Simulation summary

Within r2SCAN, the (001) facet of ThMoB$_{4}$ (Cmmm) (terminated by 4 B, with ThMo beneath) is found to have an E$_{vac}$ − E$_{F}$ of 5.97 eV. Within r2SCAN+rVV10, Cs$_{8}$PaO$_{6}$ (R-3) is found to have a monolayer strain on release from the crystal of 0.3 %, a bulk interlayer spacing of 11.73 Å and a shortest interlayer contact of 6.24 Å. Within r2SCAN+rVV10 with HSE06 band edges, Pb on Bi's site in BiSnBS4 (P21) is found to have a (1+/1−) CTL above the VBM of 0.20 eV and a (1+/1−) CTL below the CBM of 1.85 eV. Within r2SCAN+rVV10, CoPt3O8 (R-3m) is found to have a shortest interlayer contact of 2.90 Å. Sulfur-site nitrogen in ordered CdTe$_{0.75}$S$_{0.25}$ (Pmn2$_{1}$) (in the growth that favours it most) was studied in r2SCAN+rVV10 with HSE06 band edges, where its midgap formation energy equals 2.51 eV. Within r2SCAN+rVV10 with HSE06 band edges, sulfur-site nitrogen in BiInTeS$_{2}$ (P2$_{1}$/m) (site 2e at 0.95 0.25 0.12) is found to have a (1+/0) CTL above the VBM of 0.12 eV, a (1+/0) CTL below the CBM of 1.49 eV, a (0/1−) CTL above the VBM of 0.14 eV and a (0/1−) CTL below the CBM of 1.47 eV. Within r2SCAN with HSE06 band edges, interstitial hafnium in Cu$_{2}$HfTe$_{3}$ (C2/m) (remark: further charges may be stable) is found to have an unpaired-spin count for q = +3 of 1. Within r2SCAN with HSE06 band edges, germanium-site aluminum in Na$_{4}$GeO$_{4}$ (P-1) (remark: further charges may be stable) is found to have an unpaired-spin count for q = 0 of 1 and an unpaired-spin count for q = -1 of 0.00.